Computed values

formula & symmetry & measured & method & remark & result \\
\hline
Ba$_{3}$Ir$_{2}$O$_{9}$ & R$\bar{3}$c & - & HSE & - & ε$_{∞}$ 4.90; index of refraction 2.21; birefringence 0.154; sub-gap reflectivity R 0.143; electronic dipole polarizability 27.6 Å³ per formula unit \\
CH2HgN5 & P21/c & - & HSE & - & ε$_{∞}$ 3.33; index of refraction 1.83; birefringence 0.387; sub-gap reflectivity R 0.085; electronic dipole polarizability 11.1 Å³ per formula unit \\
olivine lithium cobalt arsenate & - & - & r²SCAN+U and HSE06 & - & ε$_{∞}$ 3.21; ionic contribution to the dielectric constant 5.25; index of refraction 1.79; birefringence 0.013; sub-gap reflectivity R 0.081; electronic dipole polarizability 7.75 Å³ per formula unit \\
La2OSeF2 & R-3m & - & HSE & - & ε$_{∞}$ 4.32; index of refraction 2.08; birefringence 0.040; sub-gap reflectivity R 0.123; electronic dipole polarizability 13.9 Å³ per formula unit \\
VSbO4 & I41md & - & r²SCAN+U and HSE06 & - & ε$_{∞}$ 4.55; ionic contribution to the dielectric constant 7.58; index of refraction 2.13; birefringence 0.095; sub-gap reflectivity R 0.131; electronic dipole polarizability 8.57 Å³ per formula unit \\
cubic PbZrO$_{3}$ & Pm$\bar{3}$m & PbZrO3 (Pbam): electronic permittivity 4.8, refractive index 2.2 (at 589 nm, greatest principal value) & r²SCAN & has imaginary modes & ε$_{∞}$ 6.17; index of refraction 2.48; birefringence 0.000; sub-gap reflectivity R 0.182; electronic dipole polarizability 10.9 Å³ per formula unit; largest ω$_{LO}$ among the polar modes 690 cm⁻¹ \\
BaCo(SO$_{4}$)$_{2}$ & P$\bar{1}$ & - & HSE & - & ε$_{∞}$ 2.61; index of refraction 1.62; birefringence 0.035; sub-gap reflectivity R 0.055; electronic dipole polarizability 14.0 Å³ per formula unit \\
cubic SrHfO3 & Pm-3m & - & HSE & - & ε$_{∞}$ 3.87; index of refraction 1.97; birefringence 0.000; sub-gap reflectivity R 0.106; electronic dipole polarizability 8.15 Å³ per formula unit \\